beta-Si3N4, biaxial ε∥ = -1%, (10-10) plane by GFN1-xTB (tight binding) => direction-averaged hole mass mh (harmonic mean) 1.691 mₑ, strain energy 2.483 meV/atom, half-trace of the in-plane stress tensor (compression negative) -3.546 GPa
hafnium platinum sulfide (HfPtS4) [P2/m, #10], biaxial ε∥ = +1.6%, (001) plane by PBE+D3(BJ) => direction-averaged hole mass mh (harmonic mean) 0.590 mₑ, strain energy 3.395 meV/atom, half-trace of the in-plane stress tensor (compression negative) 1.676 GPa
HfSiC2 [P3m1, #156] by GGA-PBE (remark: doubtful) => direction-averaged hole mass mh (harmonic mean) 1.394 mₑ
Rb4HCl3 [P4/mmm, #123] by r²SCAN => direction-averaged hole mass mh (harmonic mean) 2.071 mₑ
calcium zirconium tin oxide (Ca3ZrSn2O9) [Cmmm, #65] by r2SCAN+rVV10 (remark: doubtful) => direction-averaged hole mass mh (harmonic mean) 1.199 mₑ
cubic AlLaO3, under uniaxial strain of +1.5% in the [110] direction by GGA-PBE (remark: doubtful) => direction-averaged hole mass mh (harmonic mean) 0.922 mₑ
SeO2 [Pmc21], -1% biaxial strain in the (001) plane by PBE+D3(BJ) => direction-averaged hole mass mh (harmonic mean) 2.181 mₑ, strain energy 0.799 meV/atom, half-trace of the in-plane stress tensor (compression negative) -0.779 GPa
GeSi2N4 [Pm], -1.5% uniaxial strain along [100] by GFN1-xTB (tight binding) => direction-averaged hole mass mh (harmonic mean) 2.042 mₑ, strain energy 1.239 meV/atom, uniaxial stress σ (positive in tension) -2.206 GPa
Hf-Ir-Ag-Sn compound Hf2IrAgSn2 [R3m, #160], under uniaxial strain of -0.8% in the [1-100] direction by SCAN => direction-averaged hole mass mh (harmonic mean) 0.462 mₑ
CaCO3 [Pnma, #62], biaxial ε∥ = +1.6%, (001) plane by r2SCAN+D3(BJ) (remark: doubtful) => direction-averaged hole mass mh (harmonic mean) 2.815 mₑ
indium gallium aluminum phosphide (InGa4AlP6) [P3m1, #156], in the unit cell of InGa4AlAs6 by GGA-PBEsol => direction-averaged hole mass mh (harmonic mean) 0.206 mₑ
defect chalcopyrite Ga2ZnSe4 by GGA-PBEsol => direction-averaged hole mass mh (harmonic mean) 0.262 mₑ
potassium copper titanium nitride (KCuTiN2) [P-4m2, #115] by GGA-PBE => direction-averaged hole mass mh (harmonic mean) 1.467 mₑ
PbGeBr2I2 [R-3m, #166] by rev-vdW-DF2 => direction-averaged hole mass mh (harmonic mean) 1.276 mₑ
monoclinic NiP2, biaxial ε∥ = -1.6%, (100) plane by GGA-PBEsol => direction-averaged hole mass mh (harmonic mean) 0.422 mₑ, strain energy 10.22 meV/atom, half-trace of the in-plane stress tensor (compression negative) -7.240 GPa
K2SBr3I3 [R3m] by GGA-PBEsol => direction-averaged hole mass mh (harmonic mean) 0.777 mₑ
Cd4SSeTe2 [Pm, #6], under an applied pressure of 2 GPa by GLLB-SC => direction-averaged hole mass mh (harmonic mean) 0.507 mₑ
Sr2ZrSnO6 [Fm-3m] by r²SCAN (remark: doubtful) => direction-averaged hole mass mh (harmonic mean) 1.224 mₑ
lead zirconium oxide (PbZrO3) [Amm2, #38], biaxial ε∥ = -3%, (001) plane by vdW-DF => direction-averaged hole mass mh (harmonic mean) 0.617 mₑ
In2TeS [P21/m, #11] by GGA-PBEsol (remark: doubtful: the gap is so narrow that the bands may be inverted) => direction-averaged hole mass mh (harmonic mean) 0.226 mₑ
hafnium zirconium sulfide (HfZrS4) [P2/m, #10], biaxial ε∥ = +1%, (100) plane by r2SCAN+rVV10 => direction-averaged hole mass mh (harmonic mean) 0.669 mₑ
potassium lithium tantalum sulfide (KLiTa2S6) [R3, #146] by GGA-PBE => direction-averaged hole mass mh (harmonic mean) 1.083 mₑ
CuPS2 [Pnma, #62] by r2SCAN+rVV10 => direction-averaged hole mass mh (harmonic mean) 1.058 mₑ
scandium gallium aluminum nitride (Sc3Ga2Al3N8) [Pm, #6] by r²SCAN (remark: doubtful) => direction-averaged hole mass mh (harmonic mean) 4.459 mₑ